The (110) surface of fluorite-type CoSi2 (space group Fm-3m) (7.5 Å film) was studied in PBEsol, where its DOS within ~0.2 eV of E_F equals 0.643 states/eV per atom.
An ultrathin sheet of CuScAsCl (space group R3m) (N = 2 layers) was studied in LDA, where its DOS within ~0.2 eV of E_F equals 0.900 states/eV per atom and its largest atomic spin magnetic moment equals 0.000 μ_B.
A sheet of InSbTe3 (space group R3m) (2 layers) was studied in PBE+D4 (remark: doubtful), where its DOS within ~0.2 eV of E_F equals 0.120 states/eV per atom.
CuIn2(0 1 0) surface (space group C2/m) (3.5 Å thick film) was studied in LDA (remark: doubtful), where its DOS within ~0.2 eV of E_F equals 0.520 states/eV per atom.
The (110) surface of Li2AuGa (space group F-43m) (4.4 Å film) was studied in AM05, where its DOS within ~0.2 eV of E_F equals 0.266 states/eV per atom.
Within PBEsol, PtCu2(1 0 0) surface (space group C2/m) (15.8 Å thick film) is found to have a DOS within ~0.2 eV of E_F of 0.533 states/eV per atom.
Within PBEsol, the (010) surface of W3Ag (space group Cmmm) (6.6 Å film) is found to have a DOS within ~0.2 eV of E_F of 0.878 states/eV per atom.
K2NiF4-type Ba2RuO4(0 0 1) surface (space group I4/mmm) (20.0 Å thick film) was studied in LDA, where its DOS within ~0.2 eV of E_F equals 0.577 states/eV per atom.
Ta2W(1 0 0) surface (space group Fmmm) (8.1 Å thick film) was studied in PBEsol, where its DOS within ~0.2 eV of E_F equals 0.933 states/eV per atom.
ZrMoN2 (space group P-6m2) was studied in PBE, where its DOS within ~0.2 eV of E_F equals 0.506 states/eV per atom, its mean magnitude of the group velocity on the Fermi surface equals 2.570 10⁵ m/s, its Hill shear modulus equals 129.0 GPa, its aggregate Young's modulus Y (VRH) equals 335.4 GPa, its elastic stiffness constant C11 equals 460.9 GPa and its elastic stiffness constant C12 equals 176.6 GPa.
Within WC, Ti2PtAu(1 1 0) surface (space group P4/mmm) (8.0 Å thick film) is found to have a DOS within ~0.2 eV of E_F of 1.136 states/eV per atom.
rhombohedral Sb (space group R-3m) was studied in PBE+SOC (remark: doubtful), where its DOS within ~0.2 eV of E_F equals 0.082 states/eV per atom.
Within PBEsol, a slab model of the (100) surface of NiGe (~8 Å thick) is found to have a DOS within ~0.2 eV of E_F of 0.561 states/eV per atom.
LiMnAs(1 0 0) surface (space group P4/nmm) (7.6 Å thick film) was studied in PBEsol (remark: not the ground state), where its DOS within ~0.2 eV of E_F equals 0.567 states/eV per atom, its degree of spin polarisation around E_F equals -12.72 % and its largest atomic spin magnetic moment equals 2.942 μ_B.
RuCoGeSi(1 0 0) surface (space group P2_1) (4.6 Å thick film) was studied in r²SCAN, where its DOS within ~0.2 eV of E_F equals 0.660 states/eV per atom, its degree of spin polarisation around E_F equals -12.90 % and its largest atomic spin magnetic moment equals 1.201 μ_B.
Within PBE, a slab model of the (001) surface of MnP (~9 Å thick, outermost P replaced by As) is found to have a DOS within ~0.2 eV of E_F of 0.707 states/eV per atom, a degree of spin polarisation around E_F of -13.48 % and a largest atomic spin magnetic moment of 2.396 μ_B.